Simulation summary

Compound, System, Functional, Remark, Core-level Ga 2p binding-energy shift (relative to its element's mean in the defect-free film) [eV]
a-InGaZnO₄ obtained at a quenching rate of 270 K ps⁻¹, "Ga atom (neighbours O at 1.80, 1.81 and 1.84 Å; H at 1.70 Å; nearest metal Zn at 3.02 Å; 1.7 Å from the defect) at an O vacancy holding one H (charge -1; as H on metal; the missing O was bonded to 1 In, 1 Ga and 2 Zn; nearest metals Ga at 1.9 Å, Zn at 2.1 Å, In at 2.3 Å, Ga at 2.4 Å and Zn at 2.5 Å)", LAK ΔSCF on r2SCAN geometries, "not checked against measurements; a learned potential made the glass; metals trap two of the electrons, and in HSE06 such forms are almost never as stable as charge +1; without the cell's charged background, about 0.2 eV higher per unit of positive charge", -0.18